Within RPBE, an adsorbed Ta monomer at a type-B step (triangular microfacet) on Pt(111) (remark: the adatom is metastable, as it's lower once it enters or rearranges the surface) is found to have a step attachment energy at the ascending step edge, relative to the terrace (negative if bound to the step) of -1.151 eV. Within DFT-PBEsol, a single ruthenium adatom at an A-type step, with its square microfacet, on Hf(0001) is found to have a step attachment energy at the ascending step edge, relative to the terrace (negative if bound to the step) of -1.117 eV. a single platinum adatom at an A-type step, with its square microfacet, on Ti(0001) was studied in r2SCAN+rVV10, where its step attachment energy at the ascending step edge, relative to the terrace (negative if bound to the step) equals -0.817 eV. a single manganese adatom at an A-type step, with its square microfacet, on Ir(111) was studied in RPBE, where its step attachment energy at the ascending step edge, relative to the terrace (negative if bound to the step) equals -0.977 eV. a single Zn adatom at an A step (with a square microfacet) of Au(111) was studied in r2SCAN+rVV10, where its step attachment energy at the ascending step edge, relative to the terrace (negative if bound to the step) equals -0.768 eV. Within DFT-PBEsol, a single Hf adatom at an A step (with a square microfacet) of Al(111) (remark: the adatom is metastable, as it's lower once it enters or rearranges the surface) is found to have a step attachment energy at the ascending step edge, relative to the terrace (negative if bound to the step) of -1.235 eV. an adsorbed Fe monomer at a type-B step (triangular microfacet) on Cu(111) was studied in DFT-PBEsol, where its step attachment energy at the ascending step edge, relative to the terrace (negative if bound to the step) equals -0.874 eV. a single adsorbed Ru atom at a B step on Ru(0001) with a triangular microfacet and an ordered Ni in every third edge site was studied in DFT-PBEsol (remark: functionals disagree on its spin; the added element's arrangement is assumed), where its step attachment energy at the ascending step edge, relative to the terrace (negative if bound to the step) equals -0.615 eV. Within r2SCAN+rVV10, a single Ag adatom at a close-packed step of fcc Co(100) is found to have a step attachment energy at the ascending step edge, relative to the terrace (negative if bound to the step) of -0.535 eV. Within RPBE, an adsorbed W monomer at a type-B step (triangular microfacet) on Re(0001) is found to have a step attachment energy at the ascending step edge, relative to the terrace (negative if bound to the step) of -0.770 eV.